Q: What does r²SCAN give for NZP-type CsZr2(PO4)3?
A: The O 2p PDOS per atom integrated over occupied states is 5.0 and the centroid of the occupied O 2p PDOS (E_VBM = 0) is -2.55 eV.

Task: estimate the HSE result for CsK2Ag3Sb2 [R-3m].
Answer: calculated E_gap 1.6 eV

Task: estimate the r2SCAN shifted to the HSE06 gap+SOC result for NaPbScF6 [P-31c, no. 163].
Answer: n_⊥c (λ = 589 nm) 1.59 and index of refraction along c at a wavelength of 589 nm 1.58

Task: estimate the r²SCAN result for BaCaZn10 [Pmmm, no. 47].
Answer: absorption cross section per unit volume of a small sphere in water from 400 to 700 nm 12 μm²/μm³ and absorption cross section per unit volume of a small sphere in water from 700 to 1350 nm 4.6 μm²/μm³

Task: estimate the r²SCAN result for CaSi2O5 [P-1, no. 2].
Answer: average Bader volume of Ca 11.3 Å³, average Bader volume of Si 2.7 Å³ and average Bader volume of O 13.2 Å³

Q: What does r2SCAN shifted to the HSE06 gap give for pyrochlore Gd2Ru2O7?
A: The refractive index n (λ → ∞) is 2.62, the high-frequency dielectric constant ε_∞ is 6.84, the RI at 589 nm is 3.03, the threshold energy for direct absorption of 1 per micrometer is 1.84 eV, the calculated optical absorption onset relative to E_g is 0.28 eV and the threshold energy for direct absorption of 10 per micrometer is 2.03 eV.

Task: estimate the r2SCAN+rVV10 shifted to the HSE06 gap result for Sb4O5F2 [P21/c].
Answer: threshold energy for direct absorption of 1 per micrometer 4.29 eV, calculated optical absorption onset relative to E_g 0.43 eV, threshold energy for direct absorption of 10 per micrometer 4.59 eV, α_dir(589 nm) 0.00 per μm and theoretical maximum power conversion efficiency of a 0.5 μm thick solar cell from direct absorption 0.0 %

Task: estimate the r²SCAN result for Ba8Pt2AuIn [P2/m, no. 10].
Answer: density of states at the Fermi level with spin-orbit coupling 0.79 per eV per atom

Task: estimate the r²SCAN result for ScRhPt6 [P4/mmm].
Answer: average Bader volume of Sc 9.0 Å³, average Bader volume of Rh 13.6 Å³ and average Bader volume of Pt 16.8 Å³

Q: What does r²SCAN give for SbO(SO4) [P-1, no. 2]?
A: The principal component of the electric field gradient at the sulfur site is -2.46 ×10²¹ V/m², the EFG asymmetry (S) is 0.79, the S quadrupolar coupling magnitude is 4.13 MHz and the max. NQR freq. (S) is 2.27 MHz.

Task: estimate the r²SCAN result for Mn2Pd3Au4 [C2/m].
Answer: Mn 3d PDOS per atom integrated over occupied states 5.4, Mn 3d-band center vs. E_F (occupied states) -3.34 eV, Pd 4d PDOS per atom integrated over occupied states 9.5, Pd 4d-band center vs. E_F (occupied states) -2.56 eV, Au 5d PDOS per atom integrated over occupied states 9.7 and Au 5d-band center vs. E_F (occupied states) -4.61 eV

Q: What does r²SCAN give for La2Ir4ZnP3 [P-4m2, no. 115]?
A: The ρλ along the worst axis is 53.2 ×10⁻¹⁶ Ω m².

Q: What does r²SCAN give for BaRhZnIn [R3m, no. 160]?
A: The In 5s PDOS per atom integrated over occupied states is 1.5, the In 5s-band center vs. E_F (occupied states) is -5.50 eV, the In 5p PDOS per atom integrated over occupied states is 2.6 and the In 5p-band center vs. E_F (occupied states) is -2.33 eV.

Task: estimate the r²SCAN result for Pd2GaAs [P2_1/c, no. 14].
Answer: shortest Pd–As distance 2.49 Å and shortest Pd–Ga distance 2.51 Å

Task: estimate the r²SCAN result for ScTiCoRu [F-43m].
Answer: dip position in the reflection spectrum 700 nm and reflectivity at the dip wavelength 50 %

Q: What does r2SCAN shifted to the HSE06 gap give for LiPbBiF8 [I-4, no. 82]?
A: The refractive index n (λ → ∞) is 1.69, the high-frequency dielectric constant ε_∞ is 2.84, the RI at 589 nm is 1.72, the long-wavelength refractive-index anisotropy is 0.034, the 589 nm birefringence is 0.045 and the V-number is 25.

Q: What does r²SCAN give for La8AuAl2 [C2/m, no. 12] (remark: metallic, and in good metals electrons carry most of the heat)?
A: The Pugh's ratio B/G is 2.57, the P-wave velocity V_P is 2.98 km s⁻¹, the sound velocity v_T (shear mode) is 1.51 km s⁻¹, the Debye velocity is 1.69 km s⁻¹, the Debye temperature is 159 K and the minimum lattice thermal conductivity κ_min is 0.33 W/m-K.

Q: What does r²SCAN give for MnIr2Al3 [P4/mmm]?
A: The calculated E_gap is 0.0 eV.

Q: What does r²SCAN give for Sc3MgN [Pm-3m, no. 221]?
A: The dip position in the reflection spectrum is 460 nm and the reflectivity at the dip wavelength is 36 %.

Q: What does HSE give for FrMgGaF6 [Imma, no. 74]?
A: The calculated E_gap is 8.0 eV.

Task: estimate the r2SCAN+rVV10 result for TaV2Se4S2 [P3m1, no. 156].
Answer: magnitude of the Ta spin magnetic moment with spin-orbit coupling 0.27 μ_B, magnitude of the V spin magnetic moment with spin-orbit coupling 1.04 μ_B and total spin magnetic moment with spin-orbit coupling 0.61 μB per formula unit

Q: What does r²SCAN give for YCoRu2C [P4/mmm]?
A: The Drude plasma frequency is 3.29 eV, the square root of the mean-square Fermi velocity is 3.71 ×10⁵ m/s, the ρ_0 × λ is 19.3 ×10⁻¹⁶ Ω m², the smallest intraband plasma frequency is 3.20 eV, the max. plasma freq. is 3.47 eV and the resistivity scaling figure of merit ρλ for the best axis is 16.7 ×10⁻¹⁶ Ω m².

Task: estimate the r2SCAN shifted to the HSE06 gap+SOC result for BiTeSe [C2/m].
Answer: refractive index n (λ → ∞) 4.67, high-frequency dielectric constant ε_∞ 21.8, RI at 589 nm 4.47, long-wavelength refractive-index anisotropy 1.476, 589 nm birefringence 0.572 and threshold energy for direct absorption of 1 per micrometer 0.55 eV

Task: estimate the r²SCAN result for BaScReO6 [P312, no. 149].
Answer: ΔE(VB1–VB2) 0.22 eV